Calculated properties

Calculations on Ta-substituted BaTiO$_{3}$ perovskite (2 Ta replacing Ti, 1 Ba vacancy, 8-f.u. cell) (T = 0 K, single domain, strain fixed at the zero-stress geometry, most favorable configuration found, SG Cm, pseudocubic a ≤ b ≤ c) with DFT (LDA) (remark: the same calculation in r2SCAN+rVV10 missed its lab check; the cell is polar, so this may be a frozen ferroelectric's response) yield a minimum eigenvalue of the total (electronic + ionic) dielectric tensor of 53.7, a median eigenvalue of the static permittivity tensor ε$_{s}$ of 95.4 and a largest principal component of the total (electronic + ionic) static dielectric tensor of 97.9.
With DD-PBE0 + transition-state theory with r2SCAN prefactors, we obtain for interstitial H in amorphous In-Ga-Zn oxide (In:Ga:Zn = 4:1:1) (mean over samples) (remark: a learned potential made the glass; the activation energy is too high, to judge by measurements) a log10 of the defect diffusion coefficient in cm²/s at 100 °C, with the Fermi level at the CBM and trapping at charge -1 of -19.6, a log10 of the defect diffusion coefficient in cm²/s at 200 °C, with the Fermi level at the CBM and trapping at charge -1 of -15.8, a log10 of the defect diffusion coefficient in cm²/s at 300 °C, with the Fermi level at the CBM and trapping at charge -1 of -13.2 and a log10 of the defect diffusion coefficient in cm²/s at 400 °C, with the Fermi level at the CBM and trapping at charge -1 of -11.4.
With LAK on r2SCAN geometries, we obtain for an In atom (bonded to 6 O; to 5 O without the defect; 2.32 Å from the defect) at an O vacancy (charge +2; the missing O was bonded to 4 In; nearest metals In at 2.1 Å, In at 2.2 Å, In at 2.3 Å, In at 2.3 Å and In at 3.4 Å) in amorphous In-Zn oxide (In:Zn = 5:1) (remark: such values missed their lab check, which had only other elements; a learned potential made the glass; includes a lasting rearrangement of the glass) a C_Q (e²qQ/h) of ¹¹⁵In of 277 MHz.
With RPBE-D3//r2SCAN+rVV10, we obtain for AlMe2Cl adsorbed on Si0.5Ge0.5(100), with OH on each dimer's Si and H on its Ge, on alternate sides of the row (molecular adsorption, coverage 0.82 nm⁻²) (remark: not checked against measurements; one random arrangement of the alloy; counts from the monomer, though the vapour can be largely dimers) an E$_{ad}$ (negative values indicate attraction to the surface) of -1.35 eV.
With r2SCAN+rVV10, we obtain for InP (110) surface, bare before adsorption, with 10.9 × 10¹⁴ H atoms/cm² adsorbed (1.47 nm² surface cell) (remark: a rebuilt layer, which a real surface needn't reach) a mean Bader charge of added H bonded to 1 In of -0.34 e and an average H-In distance for added H with 1 bonded In neighbors of 1.728 angstrom.
With r2SCAN+rVV10, we obtain for (cyclopentadienyl)tris(dimethylamido)hafnium adsorbed on a full inhibitor layer of ethanol (bound by EtOH + OH* → C2H5O* + H2O; 5.9 per nm²), less one molecule per cell, on a-HfO$_{2}$ (6.7 OH/nm²) (1.19 nm² supercell) (remark: not checked against measurements; one patch of a glass that a learned potential made) a ΔE$_{ads}$ for the molecularly adsorbed state (negative = stable) of -0.93 eV.
With DFT-r2SCAN, we obtain for an O atom (bonded to 1 Ga and 3 Zn; 3.54 Å from the defect) at an O vacancy (charge +2; the missing O was bonded to 1 Ga and 3 Zn; nearest metals Ga at 2.1 Å, Zn at 2.4 Å, Zn at 2.4 Å, Zn at 2.6 Å and Zn at 2.9 Å) in amorphous In-Ga-Zn oxide (In:Ga:Zn = 1:3:6) (remark: not checked against measurements; a learned potential made the glass; includes a lasting rearrangement of the glass; without the cell's charged background, about 0.2 eV higher per unit of positive charge; with the core hole its sign may differ) an initial-state O 1s core-level binding energy shift relative to the O average in the defect-free film of 0.10 eV and a ΔE$_{B}$(O 1s, initial state) with respect to the same site in the defect-free cell of 0.09 eV.
With optB88-vdW//rev-vdW-DF2, we obtain for Ni(cyclo[CCHCHCHCH])(CH2CHCH2) adsorbed on Al/Ni-terminated NiAl(110) precovered with 3.2 I per nm² (0.94 nm² cell) (remark: the same calculation in rev-vdW-DF2 missed its lab check on clean surfaces; the layer rearranges into a higher form than its reference, and a lower one may exist) an energy of formation from Ni(s), CH$_{4}$(g) and H$_{2}$(g) of 8.88 eV and a shift in adsorption energy vs. the clean surface (positive if weaker) of 0.17 eV.
With a collision-limit estimate on ωB97M(2)//PBE0-D3(BJ), we obtain for the gas-phase reaction Ge(OMe)2 → Ge(OMe) + OMe (remark: not checked against measurements) a log10 of the upper limit to the high-pressure-limit rate constant (s⁻¹) at 200 °C of -24.6, a log10 of the upper limit to the high-pressure-limit rate constant (s⁻¹) at 300 °C of -17.1 and a log10 of the upper limit to the high-pressure-limit rate constant (s⁻¹) at 400 °C of -11.8.
Calculations on cyclo[CH(SiH3)CHCHCHCH] adsorbed on Si-terminated C49-TiSi2(021) (axes a < c < b) with r2SCAN+rVV10//rev-vdW-DF2 (remark: the same calculation in rev-vdW-DF2 missed its lab check on binding energies) yield a Gibbs free energy change on adsorption (harmonic) at 200 °C and 10 Pa of -0.42 eV, a Gibbs free energy change on adsorption (harmonic) at 300 °C and 10 Pa of -0.08 eV and a Gibbs free energy change on adsorption (harmonic) at 400 °C and 10 Pa of 0.26 eV.
Calculations on acetic acid adsorbed on Ru(0001), with a quarter layer of O in hcp hollows (2×2) (molecular adsorption, coverage 0.99 nm⁻²) with r2SCAN+rVV10 yield a total Bader charge summed over the adsorbate atoms, net of nuclear charge of 0.04 e and a change in surface work function due to the adsorbate of -0.92 eV.
Calculations on gas-phase ligand exchange between TaF$_{5}$ and BCl$_{3}$ to form TaClF$_{4}$ and BCl$_{2}$F with PBE0-D3(BJ)//ωB97X-D3(BJ) (remark: not checked against measurements) yield an enthalpy of the singlet transition state for step 2 of 2 relative to the separated reactants at 298 K of -24.8 kJ mol⁻¹.